Simulation summary

* amorphous In-Ga-Zn oxide (In:Ga:Zn = 2:1:1), In atom (bonded to 4 O and 1 H; to 6 O without the defect; 1.82 Å from the defect) at an O vacancy with one H 3.4 Å away (charge -1; as H on metal; the missing O was bonded to 3 In and 1 Zn; the metals nearest to the vacant site are Ga at 1.6 Å, In at 1.7 Å, In at 2.4 Å, Zn at 3.0 Å and In at 3.6 Å): DFT-r2SCAN (remark: such values missed their lab check, which had only other elements; a learned potential made the glass; metals trap two of the electrons, and in HSE06 such forms are almost never as stable as charge +1) C_Q (e²qQ/h) of ¹¹⁵In -140 MHz, EFG asymmetry parameter η 0.65
* a-InGaZnO (In:Ga:Zn = 1:4:1), In atom (with a share of the trapped electrons; neighbours O at 2.23, 2.24, 2.28, 2.36 and 2.45 Å; nearest metal Zn at 2.61 Å; 3.31 Å from the defect) at interstitial H (charge -1; as a hydroxyl; nearest metals Ga at 2.3 Å, Ga at 2.5 Å, Ga at 2.5 Å, Ga at 2.9 Å and In at 3.3 Å): HSE06 on r2SCAN geometries (remark: such values missed their lab check, which had only other elements; a learned potential made the glass; metals trap two of the electrons, and in HSE06 such forms are almost never as stable as charge +1; includes a lasting rearrangement of the glass) C_Q (e²qQ/h) of ¹¹⁵In -340 MHz, EFG asymmetry parameter η 0.33
* amorphous In-Ga-Zn oxide (In:Ga:Zn = 2:1:3), In atom (bonded to 6 O at 2.13 to 2.41 Å), defect-free, quenched sample 6: HSE06 on r2SCAN geometries (remark: such values missed their lab check, which had only other elements; a learned potential made the glass) C_Q (e²qQ/h) of ¹¹⁵In 218 MHz
* a-InGaZnO (In:Ga:Zn = 3:1:1), In atom (bonded to 5 O; 3.46 Å from the defect) at an O vacancy (charge +2; the missing O was bonded to 2 In and 2 Zn; nearest metals In at 2.0 Å, In at 2.2 Å, Zn at 2.6 Å, Zn at 2.9 Å and Zn at 3.1 Å): HSE06 on r2SCAN geometries (remark: such values missed their lab check, which had only other elements; a learned potential made the glass; includes a lasting rearrangement of the glass) C_Q (e²qQ/h) of ¹¹⁵In 300 MHz
* amorphous In-Ga-O with In:Ga = 1:1, In atom (bonded to 6 O; to 5 O without the defect; 2.67 Å from the defect) at two interstitial H from a split H2 (charge 0; as one H on metal and a hydroxyl; the metals nearest to either H are In at 1.8 Å, Ga at 2.3 Å, In at 2.7 Å, In at 2.7 Å and In at 2.8 Å): HSE06 on r2SCAN geometries (remark: such values missed their lab check, which had only other elements; a learned potential made the glass) C_Q (e²qQ/h) of ¹¹⁵In -292 MHz
* a-InGaZnO (In:Ga:Zn = 3:2:1), In atom (bonded to 6 O at 2.12 to 2.19 Å), undefected host, quenched structure no. 3: HSE06 on r2SCAN geometries (remark: such values missed their lab check, which had only other elements; a learned potential made the glass; the sign means little, as η is near 1) C_Q (e²qQ/h) of ¹¹⁵In 92 MHz
* a-InGaZnO (In:Ga:Zn = 5:1:6), In atom (bonded to 4 O; 2.57 Å from the defect) at an O vacancy (charge +2; the missing O was bonded to 2 In and 2 Zn; nearest metals Zn at 2.2 Å, In at 2.2 Å, Zn at 2.6 Å, In at 2.6 Å and Ga at 3.3 Å): DFT-r2SCAN (remark: such values missed their lab check, which had only other elements; a learned potential made the glass; the sign means little, as η is near 1) C_Q (e²qQ/h) of ¹¹⁵In 266 MHz, EFG asymmetry parameter η 0.93
* amorphous In-Zn oxide (In:Zn = 5:1), In atom (bonded to 5 O; 3.15 Å from the defect) at an O vacancy with one H 3.7 Å away (charge -1; as H on metal; the missing O was bonded to 3 In; the metals nearest to the vacant site are In at 1.9 Å, In at 2.0 Å, In at 2.4 Å, In at 2.7 Å and Zn at 4.0 Å): HSE06 on r2SCAN geometries (remark: such values missed their lab check, which had only other elements; a learned potential made the glass; the structure isn't a minimum in HSE06; it may ionize in a larger cell; metals trap two of the electrons, and in HSE06 such forms are almost never as stable as charge +1) C_Q (e²qQ/h) of ¹¹⁵In 334 MHz
* a-InGaZnO (In:Ga:Zn = 2:3:1), In atom (neighbours O at 2.08, 2.10 and 2.11 Å; H at 1.77 and 2.19 Å; nearest metal Ga at 3.19 Å; 1.77 Å from the defect) at an O vacancy holding two H (charge 0; as two H on metals; the missing O was bonded to 1 In and 2 Ga; nearest metals In at 1.9 Å, Ga at 2.0 Å, Ga at 2.5 Å, Ga at 3.2 Å and Ga at 3.6 Å): HSE06 on r2SCAN geometries (remark: such values missed their lab check, which had only other elements; a learned potential made the glass; includes a lasting rearrangement of the glass) C_Q (e²qQ/h) of ¹¹⁵In -271 MHz, EFG asymmetry parameter η 0.33
* amorphous In-Ga-O with In:Ga = 3:1, In atom (bonded to 6 O; 3.60 Å from the defect) at an O vacancy with one H 2.6 Å away (charge -1; as H on metal; the missing O was bonded to 3 In; the metals nearest to the vacant site are In at 1.6 Å, In at 2.2 Å, In at 2.5 Å, In at 2.8 Å and Ga at 3.0 Å): DFT-r2SCAN (remark: such values missed their lab check, which had only other elements; a learned potential made the glass; it may ionize in a larger cell; metals trap two of the electrons, and in HSE06 such forms are almost never as stable as charge +1) C_Q (e²qQ/h) of ¹¹⁵In -177 MHz, EFG asymmetry parameter η 0.69
* amorphous In-Zn-O with In:Zn = 2:1, In atom (bonded to 5 O; 1.95 Å from the defect) at an O vacancy (charge +2; the missing O was bonded to 3 In; nearest metals In at 1.9 Å, In at 2.2 Å, In at 2.5 Å, In at 3.0 Å and In at 3.2 Å): LAK on r2SCAN geometries (remark: such values missed their lab check, which had only other elements; a learned potential made the glass) C_Q (e²qQ/h) of ¹¹⁵In 210 MHz
* a-InGaZnO (In:Ga:Zn = 3:1:2), In atom (with a share of the trapped electrons; neighbours O at 2.11, 2.20, 2.21 and 2.27 Å; nearest metal In at 3.02 Å; 3.26 Å from the defect) at interstitial H (charge -1; as a hydroxyl; nearest metals Zn at 2.4 Å, Zn at 2.5 Å, Ga at 2.9 Å, Ga at 3.2 Å and In at 3.3 Å): HSE06 on r2SCAN geometries (remark: such values missed their lab check, which had only other elements; a learned potential made the glass; it may ionize in a larger cell; metals trap two of the electrons, and in HSE06 such forms are almost never as stable as charge +1; includes a lasting rearrangement of the glass) C_Q (e²qQ/h) of ¹¹⁵In 311 MHz, EFG asymmetry parameter η 0.36